Compound, Symmetry, Functional, Result
tetragonal Li₆TeS₂, "I4/mmm, No. 139", r²SCAN, Bader partial charge averaged over Li sites 0.88 e; Bader partial charge averaged over Te sites -1.73 e; Bader partial charge averaged over S sites -1.77 e
orthorhombic SrYCuS₃, "Pnma, No. 62", r²SCAN, Bader partial charge averaged over Sr sites 1.56 e; Bader partial charge averaged over Y sites 2.00 e; Bader partial charge averaged over Cu sites 0.39 e; Bader partial charge averaged over S sites -1.32 e
monoclinic lithium gadolinium tungstate (LiGdW₂O₈), "P2/c, No. 13", r²SCAN, Bader partial charge averaged over Li sites 0.92 e; Bader partial charge averaged over Gd sites 2.27 e; Bader partial charge averaged over W sites 3.09 e; Bader partial charge averaged over O sites -1.17 e
trigonal NaCuCdF₆, "P3̄1c, No. 163", r²SCAN, Bader partial charge averaged over Na sites 0.92 e; Bader partial charge averaged over Cu sites 1.75 e; Bader partial charge averaged over Cd sites 1.52 e; Bader partial charge averaged over F sites -0.70 e
triclinic C₁₇H₁₇ClN₂O, "P1̄, No. 2", r²SCAN+rVV10, Bader partial charge averaged over C sites 0.17 e; Bader partial charge averaged over H sites 0.07 e; Bader partial charge averaged over O sites -1.26 e; Bader partial charge averaged over N sites -1.26 e; Bader partial charge averaged over Cl sites -0.25 e
monoclinic VPd₆Cu₂, "C2/m, No. 12", r²SCAN, Bader partial charge averaged over V sites 1.30 e; Bader partial charge averaged over Pd sites -0.27 e; Bader partial charge averaged over Cu sites 0.16 e
Cu3SeCl2, Cc, r²SCAN, Bader partial charge averaged over Cu sites 0.61 e; Bader partial charge averaged over Se sites -0.59 e; Bader partial charge averaged over Cl sites -0.62 e
triclinic yttrium thiophosphate (YPS₄), "P1̄, No. 2", r²SCAN+rVV10, Bader partial charge averaged over Y sites 2.04 e; Bader partial charge averaged over P sites 1.61 e; Bader partial charge averaged over S sites -0.91 e
Fe4CoIr, C2/m, r²SCAN, Bader partial charge averaged over Fe sites 0.29 e; Bader partial charge averaged over Co sites -0.11 e; Bader partial charge averaged over Ir sites -1.06 e
skutterudite iridium triantimonide, -, r²SCAN, Bader partial charge averaged over Ir sites -0.86 e; Bader partial charge averaged over Sb sites 0.29 e
tetragonal La₂NiBi₄, "P4̄m2, No. 115", r²SCAN+rVV10, Bader partial charge averaged over La sites 1.47 e; Bader partial charge averaged over Ni sites -0.44 e; Bader partial charge averaged over Bi sites -0.62 e
cubic Mg₁₃In₁₆, "I4̄3m, No. 217", r²SCAN, Bader partial charge averaged over Mg sites 1.34 e; Bader partial charge averaged over In sites -1.09 e
hexagonal tricopper silicide (Cu₃Si), "P6₃/mmc, No. 194", r²SCAN, Bader partial charge averaged over Cu sites -0.01 e; Bader partial charge averaged over Si sites 0.02 e
orthorhombic Pr₂ZrSe₅, "Pnma, No. 62", r²SCAN, Bader partial charge averaged over Pr sites 1.89 e; Bader partial charge averaged over Zr sites 2.04 e; Bader partial charge averaged over Se sites -1.16 e
orthorhombic Ba₃CrN₄, "Pnma, No. 62", r²SCAN, Bader partial charge averaged over Ba sites 1.40 e; Bader partial charge averaged over Cr sites 1.73 e; Bader partial charge averaged over N sites -1.48 e
cubic MgAu₂In, "Fm3̄m, No. 225", r²SCAN, Bader partial charge averaged over Mg sites 1.64 e; Bader partial charge averaged over Au sites -1.14 e; Bader partial charge averaged over In sites 0.64 e